First-principles data

Q: What does r²SCAN give for L1₁-ordered PtCu?
A: The basal-plane ρe-ph at 300 K is 2.872 micro-ohm cm, the c-axis ρe-ph at 300 K is 4.996 micro-ohm cm, the electron-phonon coupling constant λ is 0.159 and the electronic mean free path at T = 300 K is 27.87 nm.

Task: estimate the HSE06 result for SrCa2Al2As4 [No. 12].
Answer: calculated bandgap energy 0.92 eV